{"formula": "Cd4HgZnSe3Te3", "sg": "Cm, No. 8", "xc": "AM05", "remark": "doubtful: it includes the strain energy of another functional's geometry", "formation energy [eV per atom]": -0.36}
{"formula": "alpha-cristobalite SiO2", "sg": "P41212", "case": "(001) surface, 10.7 Å film", "xc": "DFT (PBE)", "surface energy [J/m²]": 1.88, "experimental value": "SiO2 (phase not stated): mean surface energy = 0.3 J/m²"}
{"formula": "HfO2(010) surface", "sg": "P21212, No. 18", "case": "film 5.1 angstroms in thickness", "xc": "DFT (PBEsol)", "CBM depth below vacuum [eV]": 1.89, "experimental value": "HfO2 (phase not stated): electron affinity = 2.5 eV"}
{"formula": "RbNa3Mg4F12", "sg": "Im-3m, No. 229", "xc": "SevenNet-0 (machine-learned potential)", "highest phonon frequency at q = 0 for the cell used in the calculation [cm⁻¹]": 474.6}
{"formula": "GeIn2Te4", "sg": "R-3m, No. 166", "case": "2D sheet, 1-layer-thick film", "xc": "DFT-LDA", "formation energy [eV per atom]": -0.18}
{"formula": "Si8GeCSn6", "sg": "Cm, No. 8", "xc": "DFT (PBE)", "average distance d_avg from Ge to the 4 nearest atoms [Å]": 2.542, "average distance d_avg from C to the 4 nearest atoms [Å]": 2.203}
{"formula": "VWSi4(010) surface", "sg": "Cmmm, No. 65", "case": "film 11.7 angstroms in thickness", "xc": "DFT (PBEsol)", "surface energy [J/m²]": 2.59}
{"formula": "AlCu(100) surface", "sg": "C2/m, No. 12", "case": "film 3.8 angstroms in thickness", "xc": "r2SCAN meta-GGA", "vacuum work function [eV]": 4.37}
{"formula": "hexagonal GaS", "case": "2D sheet, 2L", "xc": "DFT-LDA", "me* [m₀]": 0.50}
{"formula": "rutile-type IrO2(001) surface", "case": "film 7.9 angstroms in thickness", "xc": "DFT (PBE)", "vacuum work function [eV]": 4.82}
{"formula": "HfZrTi2O8", "sg": "I-4", "case": "neutral Ti vacancy (site 1 of 2), 24-atom cell, from the pure elements", "xc": "DFT (PBE)", "ΔEf [eV]": 14.76}
{"formula": "α-PbO2-type GeO2", "case": "Si at the Ge position (SiGe), 1 in every 8 substituted", "xc": "DFT (PBEsol)", "length of lattice vector a [Å]": 4.289, "b [Å]": 5.302, "cell parameter along the c axis [Å]": 4.750, "average of the 6 shortest interatomic distances from the doping site [Å]": 1.812, "volume change per atom [%]": -2.178}
{"formula": "YScGa2O6", "sg": "R3", "xc": "HSEsol", "remark": "doubtful: it includes the strain energy of another functional's geometry", "ΔH_mix relative to YGaO3 (R32) and ScGaO3 (R32) [meV per atom]": -13.02}
{"formula": "CoB", "sg": "Pnma", "xc": "DFT-LDA", "formation energy [eV per atom]": -0.47}
{"formula": "Co3NiSi4(100) surface", "sg": "P21, No. 4", "case": "film 8.9 angstroms in thickness", "xc": "r2SCAN meta-GGA", "remark": "doubtful: it includes the strain energy of another functional's geometry", "surface energy [J/m²]": 2.45}
{"formula": "MoAl5(10-10) surface", "sg": "P6322, No. 182", "case": "film 12.7 angstroms in thickness", "xc": "DFT-LDA", "mean density of states in a window of roughly ±0.2 eV centred on EF [states/eV per atom]": 0.340}
{"formula": "AgCuIn4", "sg": "I422, No. 97", "xc": "DFT (PBEsol)", "mean density of states in a window of roughly ±0.4 eV centred on EF [states/eV per atom]": 0.345}
{"formula": "ordered Ta0.75Nb0.25Se2", "sg": "P-6m2, No. 187", "case": "I at the Se position (ISe) (site 3 of 4), 4.17% I-doped", "xc": "DFT-LDA", "mean density of states in a window of roughly ±0.4 eV centred on EF [states/eV per atom]": 0.529}
{"formula": "HfSnS4", "case": "(110)-oriented slab, parent-cubic {100} orientation, with a thickness of about 8 Å", "xc": "DFT (PBE)", "CBM depth below vacuum [eV]": 5.34}
{"formula": "In4GaAs5", "sg": "Imm2", "xc": "DFT (PBEsol)", "formation energy [eV per atom]": -0.21}
{"formula": "MnP-type PdGe(010) surface", "sg": "Pnma, No. 62", "case": "film 5.3 angstroms in thickness", "xc": "optB88-vdW", "vacuum work function [eV]": 4.55}
{"formula": "L10 PdNi(110) surface", "case": "film 7.5 angstroms in thickness", "xc": "RPBE", "surface energy [J/m²]": 1.47}
{"formula": "D022 VPd3", "sg": "I4/mmm, No. 139", "xc": "WC", "mean density of states in a window of roughly ±0.2 eV centred on EF [states/eV per atom]": 0.808, "average vF [10⁵ m/s]": 3.027, "spin polarization P close to the Fermi level [%]": 35.92, "maximum atom-resolved spin moment [Bohr magnetons]": 0.698}
{"formula": "ScCoSi", "sg": "Fmmm, No. 69", "xc": "DFT (PBEsol)", "formation energy [eV per atom]": -0.46}
{"formula": "defect chalcopyrite ZnGa2Te4", "sg": "I-4", "case": "Pb substituting for Ga (site 1 of 2), 1 in 10", "xc": "AM05", "remark": "doubtful: it includes the strain energy of another functional's geometry", "ΔE_sub [eV]": 1.07}
{"formula": "L12 Pd3Pt", "xc": "SevenNet-0 (machine-learned potential)", "volume [Å³/atom]": 15.5}
{"formula": "akimotoite (MgSiO3)", "sg": "R-3, No. 148", "case": "(0001) surface, film 4.6 angstroms in thickness", "xc": "RPBE+D3", "remark": "doubtful: it includes the strain energy of another functional's geometry", "surface energy [J/m²]": 1.48}
{"formula": "WMoSe3Te", "sg": "P3m1, No. 156", "case": "Cr at the Mo position (CrMo), 1 in every 4 substituted", "xc": "optB88-vdW", "remark": "doubtful: it includes the strain energy of another functional's geometry", "ΔE_sub [eV]": 0.73}
{"formula": "B20 NiSi(001) surface", "case": "film 11.3 angstroms in thickness", "xc": "PET-OMAD-S (machine-learned potential)", "surface energy [J/m²]": 0.97}
{"formula": "NbSSe", "sg": "R3m, No. 160", "case": "2D sheet, 4L", "xc": "DFT (PBE)", "mean density of states in a window of roughly ±0.2 eV centred on EF [states/eV per atom]": 0.887}
{"formula": "β-GaSe", "sg": "P63/mmc, No. 194", "case": "2D sheet, 1-layer-thick film", "xc": "DFT-LDA", "E_vac − E_VBM [eV]": 6.06, "experimental value": "GaSe (phase not stated): ionisation energy = 5.4 eV"}
{"formula": "monoclinic AlGaO3(100) surface", "sg": "C2/m, No. 12", "case": "film 17.7 angstroms in thickness", "xc": "DFT (PBE)", "E_vac − E_VBM [eV]": 7.04}